formula	space group	method	result
Mo2Ir3Zn	P4/mmm	r2SCAN	DOS at EF with SOC 0.53 per eV per atom
hafnium tungsten sulfide (Hf9W4S)	P6_3/mmc	r2SCAN	Hf 5d PDOS at EF (states/eV/Hf atom) 0.75; W 5d PDOS at EF (states/eV/W atom) 0.52; S 3p PDOS at EF (states/eV/S atom) 0.052
cesium potassium ytterbium bromide (Cs2KYbBr6)	Fm-3m	r2SCAN+rVV10	average Bader volume per Cs atom 44.0 Å3; average Bader volume per K atom 19.1 Å3; average Bader volume per Yb atom 14.2 Å3; average Bader volume per Br atom 43.6 Å3
silver gold fluoride (AgAuF5)	P-1	r2SCAN	linear pressure coefficient of Eg -3.2 meV/GPa; theoretical dE_g/d ln V 0.08 eV; theoretical slope of the minimum direct gap vs. ln(V/V0) -0.35 eV; volume dependence of the magnetic moment, ∂ln m/∂ln V 0.11; modulus of hydrostatic compression 24.2 GPa
lithium beryllium antimonide (LiBeSb)	P6_3mc	r2SCAN	convex hull distance ΔE_hull 15 meV per atom; cohesive energy per atom 2.97 eV atom⁻¹; theoretical density 4.50 g/cm3; heat of formation with spin-orbit effects included -0.327 eV atom⁻¹
radium americium tantalum oxide (Ra2AmTaO6)	I4/m	r2SCAN	nearest-neighbour bond length d(Ta–O) 2.00 Å; nearest-neighbour bond length d(Am–O) 2.33 Å; nearest-neighbour bond length d(Ra–O) 3.03 Å
barium telluride (Ba6Te5)	C2/m	r2SCAN+rVV10	free-carrier plasma frequency 1.62 eV; square root of the mean-square Fermi velocity 3.19 ×10⁵ m/s; bulk resistivity × electron mean free path 63.4 ×10⁻¹⁶ Ω m²; lowest Drude plasma frequency 1.44 eV; largest principal plasma frequency 1.86 eV; resistivity–mean free path product along the best axis 47.3 ×10⁻¹⁶ Ω m²
intermetallic Y5Cu2	C2/c	r2SCAN	density of states at the Fermi level 0.85 per eV per atom
intermetallic Cr2Co3Zn	P4/mmm	r2SCAN	free-carrier plasma frequency 3.44 eV; square root of the mean-square Fermi velocity 2.95 ×10⁵ m/s; bulk resistivity × electron mean free path 13.4 ×10⁻¹⁶ Ω m²; lowest Drude plasma frequency 2.06 eV; largest principal plasma frequency 3.95 eV; resistivity–mean free path product along the best axis 10.3 ×10⁻¹⁶ Ω m²
indium gallium fluoride (In2GaF5)	C2/c	r2SCAN+rVV10	average Bader volume per In atom 29.2 Å3; average Bader volume per Ga atom 6.5 Å3; average Bader volume per F atom 13.6 Å3
Fr3ICl2	P-3m1	r2SCAN+rVV10 shifted to the HSE06 gap	refractive index in the long-wavelength limit 1.67; high-frequency dielectric constant 2.79; index of refraction at 589 nm 1.70; static electronic birefringence 0.008; optical anisotropy Δn (589 nm) 0.010; Abbe value 34
intermetallic TiFeNiZn	F-43m	r2SCAN	ħω_p (intraband, unscreened) 2.02 eV; lowest plasmon energy ħω_pl 15.20 eV; solar-weighted absorptance of an optically thick sample 42 %; VLT (10 nm film) 20 %; avg. Im ε_inter for λ from 800 to 2500 nm 42
K3Sr2RhO6	C2/m	r2SCAN	hole effective mass along the b axis 5.9 m₀; effective hole mass along a direction tilted 8° from the normal to the b–c plane 14 m₀
lanthanum magnesium cobalt antimonide (La2MgCoSb)	P4/mmm	r2SCAN+rVV10	density of states at the Fermi level 0.42 per eV per atom
intermetallic Y6Zn2Bi	Immm	r2SCAN	bandgap calculated with spin–orbit coupling (SOC) 0.00 eV
intermetallic VRhAl2	P4/mmm	r2SCAN	Re(ε) at 633 nm -0.41; ε2 at 633 nm 25